First-principles data

At the r2SCAN level, an In atom (with a share of the trapped electrons; neighbours O at 2.07, 2.19 and 2.27 Å; nearest metal In at 3.05 Å; 4.07 Å from the defect) at interstitial H (charge -1; as a hydroxyl; nearest metals In at 2.6 Å, In at 2.7 Å, In at 2.8 Å, In at 2.8 Å and In at 2.9 Å) in amorphous In$_{2}$O$_{3}$ (remark: not checked against measurements; a learned potential made the glass; metals trap two of the electrons, and in HSE06 such forms are almost never as stable as charge +1; includes a lasting rearrangement of the glass; without the cell's charged background, about 0.2 eV higher per unit of positive charge; with the core hole its sign may differ) shows an initial-state In 1s binding-energy shift (relative to its element's mean in the defect-free film) of 0.46 eV and an initial-state In 1s binding-energy shift (relative to the same atom without the defect) of 0.23 eV.

At the PBEsol ΔSCF on r2SCAN+rVV10 geometries level, an O atom (bonded to 3 Ir of the surface; one of 2 alike) of the adsorbed product of the step O2 → O* + O* (O2 dissociates at its O-O bond) on adsorbate-free Ir (111) facet (surface concentration Γ = 0.98 nm⁻²) (remark: not checked against measurements; the product may have lower forms) shows a core-level O 1s binding-energy shift (relative to O bonded to 2 H in gaseous H2O, after adding the adsorbate-free surface's work function) of -3.80 eV.

According to HSE06, the Al-Al pair (Al$_{\mathrm{Si}}$–Al$_{\mathrm{Si}}$) in 4H-SiC (4H polytype, charge -1, spin 1/2, on the hexagonal site of Si and the hexagonal site of Si, about Cs symmetry, nucleus: C with 2 Si at 1.83 to 1.84 Å and 2 Al at 2.00 Å, with the most spin) has a principal ¹³C hyperfine value (smallest in size) of -9.12 MHz, a principal ¹³C hyperfine value (middle in size) of -9.62 MHz, a principal ¹³C hyperfine value (largest in size) of 95.2 MHz and a core-polarization part of the isotropic ¹³C hyperfine coupling of -40.3 MHz.

According to ωB97M-V/C-PCM//B3LYP-D4, the aqueous cleavage of the Si-N bond of SiCl(OH)2-NHSiH3 (a cluster model of nitride with leftover Cl) by F⁻ (explicit solvation by 3 further H2O, 1 mol dm⁻³ etchant, by an associative mechanism) (remark: this method missed its lab check; the change with temperature is unreliable; ωB97M-V's Si-N barriers are far below those from measured etch rates) has a log10 of the Eyring rate per bond in s⁻¹ (80 °C, 1 mol/L of etchant) of 0.8.